Calculated properties

Formula, Space group, Case, Method, Remark, Enthalpy relative to the zinc-blende phase [meV per atom]
hexagonal ordered Sn₀.₅Ge₀.₅, P6₃mc, at 4.5 GPa, GFN1-xTB (tight binding), -, 21.30
cubic manganese monotelluride, Fm3̄m, at 3 GPa, r²SCAN, doubtful: it includes the strain energy of another functional's geometry, -51.87
hexagonal ordered Si₀.₅Ge₀.₅, P6₃/mmc, at 4 GPa, PBE, doubtful: it includes the strain energy of another functional's geometry, 240.8